Computed values

Formula; Symmetry; System; Theory; θD^el [K]; experimental value
Rb3NbO4; I-42m; -; BEEF-vdW; 170.3; -
tetragonal Ir-Pt-Pd compound Ir2PtPd; P4/mmm; -; GGA-PBEsol; 363.6; -
orthorhombic Ta-Rh-Co compound TaRh2Co; Ama2; -; GGA-PBEsol; 445.9; -
orthorhombic Ru-Pt-Al compound Ru3PtAl4; Pmmm; -; GGA-PBEsol; 487.3; -
Cd3Be2Se5; Imm2; -; GGA-PBEsol; 248.0; -
Hf2PtSi2; C2/m; -; GGA-PBEsol; 322.3; -
orthorhombic Pt-Cu-Al compound PtCuAl2; Cmme; -; GGA-PBEsol; 392.0; -
tetragonal Nb-V-W compound Nb2VW; P4/mmm; -; r²SCAN; 207.6; -
orthorhombic Zr-Pt compound Zr3Pt; Cmcm; -; GGA-PBEsol; 239.0; -
monoclinic Cs1 H1 Mo1 O9 P2; P2_1/c; -; r²SCAN; 245.2; -
Ti3Mo; Cmcm; -; EAM (force field); 391.6; Ti0.75Mo0.25 (alloy, bcc (β), Im-3m): Debye temperature = 320 K (calorimetric, low-temperature specific heat)
orthorhombic Hf-Rh-Pb compound HfRhPb; Pnma; same cell size and shape as HfRhGe; GGA-PBEsol; 270.6; -